First-principles data

optB88-vdW//rev-vdW-DF2 run on C2H4* on Ir(211), lateral cell area: 1.09 nm² finished: adsorption energy per adsorbate averaged over the adlayer, 0.9 per square nanometre, negative if bound = -1.94 eV, adsorption energy per adsorbate averaged over the adlayer, 1.8 per square nanometre, negative if bound = -1.95 eV, adsorption energy per adsorbate averaged over the adlayer, 2.7 per square nanometre, negative if bound = -1.95 eV, adsorption energy per adsorbate averaged over the adlayer, 3.7 per square nanometre, negative if bound = -1.80 eV, adsorption energy per adsorbate averaged over the adlayer, 5.5 per square nanometre, negative if bound = -1.48 eV, adsorption energy per adsorbate averaged over the adlayer, 6.4 per square nanometre, negative if bound = -1.23 eV
rev-vdW-DF2 run on adlayer of iPr-dad on Si-terminated NiSi2(111), 1.54 nm² cell, iPr-dad: 1,4-diisopropyl-1,4-diazabutadiene (remark: not checked against measurements; the surface itself rearranges; a forced packing, past saturation) finished: adsorption energy per adsorbate averaged over the adlayer, 2.6 per square nanometre, negative if bound = -1.05 eV, adsorption energy per adsorbate averaged over the adlayer, 3.3 per square nanometre, negative if bound = 0.43 eV
rev-vdW-DF2 run on AlF* on Mo(110), lateral cell area: 1.12 nm² (remark: not checked against measurements; lies above a mixture of thinner and denser layers in rev-vdW-DF2) finished: adsorption energy per adsorbate averaged over the adlayer, 3.6 per square nanometre, negative if bound = -2.88 eV, adsorption energy per adsorbate averaged over the adlayer, 5.3 per square nanometre, negative if bound = -2.87 eV, adsorption energy per adsorbate averaged over the adlayer, 8.9 per square nanometre, negative if bound = -2.94 eV, adsorption energy per adsorbate averaged over the adlayer, 11.6 per square nanometre, negative if bound = -2.85 eV, adsorption energy per adsorbate averaged over the adlayer, 12.5 per square nanometre, negative if bound = -2.81 eV
rev-vdW-DF2 run on an adlayer of NO on Co/Si-terminated CoSi2(110), 1.21 nm² cell (remark: not checked against measurements) finished: adsorption energy per adsorbate averaged over the adlayer, 0.8 per square nanometre, negative if bound = -2.17 eV, adsorption energy per adsorbate averaged over the adlayer, 3.3 per square nanometre, negative if bound = -2.18 eV, adsorption energy per adsorbate averaged over the adlayer, 4.9 per square nanometre, negative if bound = -2.15 eV, adsorption energy per adsorbate averaged over the adlayer, 6.6 per square nanometre, negative if bound = -2.16 eV, adsorption energy per adsorbate averaged over the adlayer, 8.2 per square nanometre, negative if bound = -2.14 eV, adsorption energy per adsorbate averaged over the adlayer, 9.9 per square nanometre, negative if bound = -2.11 eV
rev-vdW-DF2 run on CO adlayer on the Al/Rh-terminated RhAl(110) surface, lateral cell area: 1.01 nm² (remark: not checked against measurements) finished: adsorption energy per adsorbate averaged over the adlayer, 1.0 per square nanometre, negative if bound = -1.88 eV, adsorption energy per adsorbate averaged over the adlayer, 4.0 per square nanometre, negative if bound = -1.86 eV, adsorption energy per adsorbate averaged over the adlayer, 5.9 per square nanometre, negative if bound = -1.72 eV, adsorption energy per adsorbate averaged over the adlayer, 7.9 per square nanometre, negative if bound = -1.56 eV, adsorption energy per adsorbate averaged over the adlayer, 9.9 per square nanometre, negative if bound = -1.32 eV, adsorption energy per adsorbate averaged over the adlayer, 11.9 per square nanometre, negative if bound = -1.16 eV
RPBE//rev-vdW-DF2 run on an adlayer of cod on Si-terminated IrSi(011) (axes b < a < c), 1.57 nm² cell, cod: 1,5-cyclooctadiene (remark: not checked against measurements; a forced packing, past saturation) finished: adsorption energy per adsorbate averaged over the adlayer, 4.4 per square nanometre, negative if bound = 2.29 eV
r2SCAN+rVV10//rev-vdW-DF2 run on an adlayer of AlF on Rh(211), 1.07 nm² cell (remark: not checked against measurements; the slab's lower magnetic state isn't used) finished: adsorption energy per adsorbate averaged over the adlayer, 0.9 per square nanometre, negative if bound = -4.48 eV, adsorption energy per adsorbate averaged over the adlayer, 5.6 per square nanometre, negative if bound = -4.72 eV, adsorption energy per adsorbate averaged over the adlayer, 11.2 per square nanometre, negative if bound = -4.45 eV
rev-vdW-DF2 run on AlCl* on Ru(0001), lateral cell area: 1.02 nm² (remark: not checked against measurements; at best metastable in rev-vdW-DF2; lies above a mixture of thinner and denser layers in rev-vdW-DF2) finished: adsorption energy per adsorbate averaged over the adlayer, 10.8 per square nanometre, negative if bound = -2.98 eV